Computed values

β-Ga2O3 (space group C2/m) doped with 1.6×10²¹ cm⁻³ Si (4.17% substitution on the Ga sublattice), periodic array of neutral dopants, site beside 4 O, at the undoped r2SCAN lattice, site symmetry m
functional: DFT (r2SCAN)
remark: not checked against measurements
lattice strain along a if the cell were freed: 0.449 %
lattice strain along b if the cell were freed: -0.078 %
lattice strain normal to a and b if the cell were freed: -0.041 %
linear lattice strain per unit dopant concentration: 0.69 Å3
theoretical lattice-strain component of ΔEg upon doping: -0.026 eV

β-Ga2O3 (C2/m) with H on 2.78% of the O sites (1.6×10²¹ cm⁻³), periodic array of neutral dopants, site beside 3 Ga (1 of them tetrahedral), at the undoped r2SCAN lattice, site symmetry m
functional: DFT (r2SCAN)
remark: not checked against measurements; another form is close in energy, and other methods may prefer it
lattice strain along a if the cell were freed: 0.213 %
lattice strain along b if the cell were freed: 0.413 %
lattice strain normal to a and b if the cell were freed: 0.350 %
linear lattice strain per unit dopant concentration: 2.05 Å3
theoretical lattice-strain component of ΔEg upon doping: -0.077 eV

β polymorph of Ga2O3 (C2/m) with 9.5×10²⁰ antimony atoms per cm³ in place of 2.5% of its gallium atoms, periodic array of neutral dopants, site beside 6 O, at the undoped r2SCAN lattice, site symmetry m
functional: DFT (r2SCAN)
remark: not checked against measurements
lattice strain along a if the cell were freed: 0.482 %
lattice strain along b if the cell were freed: 0.560 %
lattice strain normal to a and b if the cell were freed: 0.324 %
linear lattice strain per unit dopant concentration: 4.78 Å3
theoretical lattice-strain component of ΔEg upon doping: -0.108 eV